{"formula": "Si3As2Se8", "sg": "Pccm", "xc": "rev-vdW-DF2", "volume [Å³/atom]": 26.8}
{"formula": "InSi2P", "sg": "Pmn21", "xc": "r²SCAN+rVV10", "volume [Å³/atom]": 22.5}
{"formula": "Ti3GeO8", "sg": "P-4m2", "xc": "HSE06+D3", "volume [Å³/atom]": 10.9}
{"formula": "tantalum cobalt silicide (Ta4CoSi)", "sg": "No. 125", "xc": "r2SCAN", "volume [Å³/atom]": 15.7}
{"formula": "AgGaSi2As4", "sg": "Pc", "xc": "r2SCAN", "volume [Å³/atom]": 22.3}
{"formula": "platinum silver cadmium hydride (Pt3Ag2CdH2)", "sg": "No. 123", "xc": "PBEsol", "volume [Å³/atom]": 12.9}
{"formula": "HfIrSn intermetallic", "sg": "No. 216", "xc": "r2SCAN", "volume [Å³/atom]": 21.2}
{"formula": "SnB4S7", "sg": "No. 31", "xc": "r2SCAN", "volume [Å³/atom]": 16.3}